Computed values

At the r2SCAN level, Ta incorporated on the Hf sublattice (Ta_Hf) (15-fold site) in Hf3AlN in Cmcm (1 in 18) shows a unit-cell parameter a of 3.297 angstrom, a b of 11.30 angstrom, a cell parameter along the c axis of 8.839 angstrom, an average distance from the dopant site to its 2 nearest neighbors of 2.209 angstrom and a change in average atomic volume of -0.900 %. At the v2-sregTM level, a (101)-oriented La5Zn4Al surface in P4/mmm (10.9 Å film) shows a DOS near E_F (about ±0.2 eV) of 0.977 states/eV per atom. According to GFN1-xTB (tight binding), 1T-niobium disulphide has an average volume per atom of 15 Å^3/atom. According to LDA, a 2D sheet of ordered PtS0.5Se1.5 in Cm (1 layer) (remark: doubtful) has a valence band maximum below the vacuum level of 6.1 eV. At the LDA level, Si incorporated on the Al sublattice (Si_Al) in Ti2AgAl3 in R-3m (1 in 12) (remark: doubtful) shows a cell spin magnetic moment of 0.001 μB. At the HSE06 level, the (010) surface of In3B2PAs4 in Imm2 (7.6 Å film) (remark: doubtful: it includes the strain energy of another functional's geometry) shows a surface energy σ of 0.5 J/m^2. At the OFR2 level, ZrMoSi in Pnma (remark: doubtful: it includes the strain energy of another functional's geometry) shows an E_form of -0.7 eV atom⁻¹. At the PBEsol level, CaNiCN in P4/nmm shows a bulk modulus B_0 of 158 GPa. At the GW (G0W0@r²SCAN) level, Ge incorporated on the O sublattice (Ge_O) (next to 6 Ba) in tribarium silicate in I4/mcm (1 in 20) (remark: doubtful) shows a calculated largest energy gap near the Fermi level of 1.533 eV and a calculated E_LUMO − E_HOMO of 1.533 eV. According to PBEsol, Sn substituting for Ga in Y4Cu2ZnGa in R-3m (1 in 4) has a DOS near E_F (about ±0.4 eV) of 0.852 states/eV per atom. At the PBEsol level, the neutral N self-interstitial (N_i) in HfGe2Si3N8 in R-3m (28-atom cell) shows a cell spin magnetic moment of 0.989 μB and a highest spin magnetic moment among all atomic sites of 0.180 μB. At the HSE06 level, ordered TaVGe0.5Si0.5 in P4mm shows a DOS near E_F (about ±0.4 eV) of 0.397 states/eV per atom. At the HSE06 level, WCr in Pm-3m shows a DOS near E_F (about ±0.2 eV) of 0.255 states/eV per atom and an average Fermi velocity of 6.058 10⁵ m/s. At the HSEsol level, a (010)-oriented Zr2Ti3Ge4 surface in P21/c (13.8 Å film) shows a vacuum work function of 3.3 eV. According to PBE0, Pb4Sn4S2Te5Se in P2/m (remark: doubtful: it includes the strain energy of another functional's geometry) has a mixing enthalpy with respect to R-3m Pb2Sn2SSe3 and R-3m Pb2Sn2STe3 of 4.887 meV per atom. According to LAK, ordered Mg0.5Cd0.5Se0.25Te0.75 in Pm has a m_e* of 0.17 m₀.